Computed values

| compound | case | theory | remark | atomic spin population (Voronoi partitioning) [electrons] | s-projected spin magnetization within the atom's PAW sphere [electrons] | l = 1 component of the spin population in the atom's PAW sphere [electrons] | N_d↑ − N_d↓ in the atom's PAW sphere [electrons] |
|---|---|---|---|---|---|---|---|
| Si-I | scandium in an interstitial position (Sc_i), charge +1, spin 1, about C3v symmetry, nucleus: Si with 4 Si at 2.34 to 2.45 Å and 1 Sc at 2.82 Å, 2.82 Å from the atom with the most spin, mean of 3 alike | HSE | the ground state is unsure | 0.105 | 0.001 | 0.029 | 0.002 |